CrB-type ZrNi, (110) surface, 12.5 Å thick film / PW91 / calculated energy gap: 0.00 eV [measured: bulk ZrNi (CrB type, Cmcm): band gap 0 eV (a metal, no gap)]
SnGe4Se2Te3 [#8], (010) surface, 8.2 Å thick film / HSE06@PBE / conduction band minimum below the vacuum level: 3.83 eV
Li2TaPO6 [#146], neutral P-site vacancy (VP), 40-atom host supercell / PBEsol (remark: doubtful) / total magnetic moment per cell: 0.014 Bohr magnetons / highest spin magnetic moment among all atomic sites: 0.002 Bohr magnetons
Ga2NAs [#156], neutral N-site vacancy (VN), 36-atom simulation cell, with respect to the elemental phases / PBE / formation energy: 0.05 eV
Bi2Sb2Te5Se [Cm] / r2SCAN / direction-averaged hole mass mh (harmonic mean): 0.297 m₀
SrCaTi2O6 (strontium calcium titanium oxide) [#121], (100) surface, 10.8 Å thick film / MACE-MPA-0+D3(BJ) (machine-learned potential) / surface formation energy: 1.27 J/m²
ScInSe3 (scandium indium selenide) [#156], nanosheet, 3L / PET-MAD-S 1.6+D3(BJ) (machine-learned potential) / energy of cleavage: 0.43 J/m²
CdSnO3 (cadmium metastannate) [#12], neutral Sn antisite on the Cd site (SnCd), 30-atom simulation cell, with respect to the elemental phases / rSCAN (remark: doubtful: it includes the strain energy of another functional's geometry) / formation energy: 0.39 eV